Simulation summary

| Compound | Space group | System | Functional | Remark | Result |
|---|---|---|---|---|---|
| IrRhNiAg | Cmm2 | - | HSE12s | - | electronic DOS in a window of about ±0.2 eV centered on the Fermi energy 0.432 states/eV per atom; spin polarization ratio near the Fermi energy -25.84 %; largest local magnetic moment (spin contribution) 1.482 μB |
| intermetallic AgTi7 | #225 | - | vdW-DF | - | electronic DOS in a window of about ±0.2 eV centered on the Fermi energy 1.956 states/eV per atom |
| NiAs-type PtSn | P63/mmc | - | HSE06 | - | electronic DOS in a window of about ±0.2 eV centered on the Fermi energy 0.294 states/eV per atom; avg. Fermi velocity vF 12.41 10⁵ m/s |
| LuMg2La | Fm-3m | - | HSE06 | - | electronic DOS in a window of about ±0.2 eV centered on the Fermi energy 0.777 states/eV per atom; avg. Fermi velocity vF 4.612 10⁵ m/s |
| niobium oxide (NbO) | #221 | +6.75% shear strain between [001] and [110] | PBEsol | - | electronic DOS in a window of about ±0.2 eV centered on the Fermi energy 0.405 states/eV per atom; E_strain 19.81 meV/atom; tangential stress 7.560 GPa |
| CaMnAlIn2 | P4/mmm | on the lattice of BaMnAlIn2 | rMS-RPBEl | doubtful | electronic DOS in a window of about ±0.2 eV centered on the Fermi energy 0.405 states/eV per atom; largest local magnetic moment (spin contribution) 2.351 μB |
| chromium silver telluride (CrAg3Te4) | #215 | - | TASK | - | electronic DOS in a window of about ±0.2 eV centered on the Fermi energy 0.485 states/eV per atom; spin polarization ratio near the Fermi energy 24.53 %; largest local magnetic moment (spin contribution) 3.159 μB |
| intermetallic Ca3ScAu4 | #123 | - | PBEsol | - | electronic DOS in a window of about ±0.2 eV centered on the Fermi energy 0.700 states/eV per atom |
| TiCo2Al5 | I4/mmm | - | PBEsol | - | electronic DOS in a window of about ±0.2 eV centered on the Fermi energy 0.518 states/eV per atom; G_VRH 95.89 GPa; VRH-averaged elastic modulus E 233.0 GPa; C11 252.6 GPa; C12 75.82 GPa; C13 89.57 GPa |
| intermetallic V6MnCo | #200 | - | PBEsol | - | electronic DOS in a window of about ±0.2 eV centered on the Fermi energy 0.918 states/eV per atom |
| calcium nickel arsenide (Ca2Ni3As) | #166 | - | PBEsol | - | electronic DOS in a window of about ±0.2 eV centered on the Fermi energy 0.551 states/eV per atom |
| HfNb2N | P4/nmm | - | r2SCAN | doubtful: the average over energy may be far from the value at the Fermi level itself, and can even change the other way | electronic DOS in a window of about ±0.2 eV centered on the Fermi energy 0.768 states/eV per atom |
| C15 ZrCo2 | Fd-3m | +1.5% biaxial strain in the (001) plane | LDA | - | electronic DOS in a window of about ±0.2 eV centered on the Fermi energy 1.297 states/eV per atom; E_strain 5.814 meV/atom; ⟨σ∥⟩ (tension positive) 4.568 GPa |
| intermetallic Ti2MoPd | #123 | - | WC | - | electronic DOS in a window of about ±0.2 eV centered on the Fermi energy 0.691 states/eV per atom; avg. Fermi velocity vF 3.252 10⁵ m/s |
| ZrTiSi | P-62m | - | LDA | - | electronic DOS in a window of about ±0.2 eV centered on the Fermi energy 0.714 states/eV per atom |
| intermetallic Ca2Al3Ga5 | #38 | - | PBEsol | - | electronic DOS in a window of about ±0.2 eV centered on the Fermi energy 0.233 states/eV per atom; energy relative to the ordered C222 structure 61.71 meV/atom |
| intermetallic TiNi4Al5 | #123 | +1% biaxial strain in the (001) plane | r2SCAN | - | electronic DOS in a window of about ±0.2 eV centered on the Fermi energy 0.467 states/eV per atom; E_strain 1.671 meV/atom; ⟨σ∥⟩ (tension positive) 2.220 GPa |
| rubidium silver iodide (RbAg3I6) | #65 | at 6 GPa | LDA | - | electronic DOS in a window of about ±0.2 eV centered on the Fermi energy 0.574 states/eV per atom |
| manganese zinc germanide (Mn3ZnGe2) | #191 | on the lattice of Mn3SnGe2 | PBEsol+SOC | - | electronic DOS in a window of about ±0.2 eV centered on the Fermi energy 0.804 states/eV per atom; largest local magnetic moment (spin contribution) 2.267 μB; largest orbital moment magnitude on any atom 0.012 μB |
| Bi5As4Se | Immm | on the lattice of Bi5As4Te | PBEsol | - | electronic DOS in a window of about ±0.2 eV centered on the Fermi energy 0.372 states/eV per atom |
| intermetallic Ti2V3Mo | #166 | - | PBEsol | - | electronic DOS in a window of about ±0.2 eV centered on the Fermi energy 1.591 states/eV per atom; G_VRH 43.30 GPa; VRH-averaged elastic modulus E 120.0 GPa; C11 225.1 GPa; C12 139.3 GPa; C13 143.7 GPa |
| face-centered cubic Ir | - | +1.5% biaxial strain in the (110) plane | rMS-RPBEl | - | electronic DOS in a window of about ±0.2 eV centered on the Fermi energy 0.907 states/eV per atom; avg. Fermi velocity vF 7.853 10⁵ m/s; E_strain 16.09 meV/atom; ⟨σ∥⟩ (tension positive) 12.00 GPa |
| intermetallic Cu5Al2 | #139 | at 2.5 GPa | LDA | - | electronic DOS in a window of about ±0.2 eV centered on the Fermi energy 0.253 states/eV per atom |
| intermetallic RuCo4Cu4 | #139 | - | r2SCAN | - | electronic DOS in a window of about ±0.2 eV centered on the Fermi energy 0.731 states/eV per atom; spin polarization ratio near the Fermi energy -56.22 %; largest local magnetic moment (spin contribution) 1.999 μB |
| ReCl6 | P-31m | +1% biaxial strain in the (0001) plane | r²SCAN+rVV10 | - | electronic DOS in a window of about ±0.2 eV centered on the Fermi energy 0.498 states/eV per atom; spin polarization ratio near the Fermi energy 99.81 %; largest local magnetic moment (spin contribution) 0.932 μB; E_strain 0.310 meV/atom; ⟨σ∥⟩ (tension positive) 0.432 GPa |
| MAX-phase Mo2GaC | - | -1.6% uniaxial strain along [0001] | MS0 | - | electronic DOS in a window of about ±0.2 eV centered on the Fermi energy 0.525 states/eV per atom; E_strain -0.624 meV/atom; uniaxial stress σ (positive in tension) -2.727 GPa |
| FeB2 | Pmmn | - | vdW-DF | - | electronic DOS in a window of about ±0.2 eV centered on the Fermi energy 0.295 states/eV per atom |
| intermetallic ScAuGa | #187 | - | PBEsol | - | electronic DOS in a window of about ±0.2 eV centered on the Fermi energy 0.666 states/eV per atom; avg. Fermi velocity vF 4.484 10⁵ m/s |
| Hf | R-3m | - | r2SCAN | - | electronic DOS in a window of about ±0.2 eV centered on the Fermi energy 0.911 states/eV per atom; avg. Fermi velocity vF 3.965 10⁵ m/s |
| intermetallic Ti4CoZn3 | #123 | - | LDA | - | electronic DOS in a window of about ±0.2 eV centered on the Fermi energy 0.768 states/eV per atom |
| HfIr5Sn4 | P4/mmm | on the lattice of HfIr5Al4 | PBEsol | - | electronic DOS in a window of about ±0.2 eV centered on the Fermi energy 0.805 states/eV per atom |
| Mg2Au2AsSb | #156 | - | PBEsol | - | electronic DOS in a window of about ±0.2 eV centered on the Fermi energy 0.222 states/eV per atom |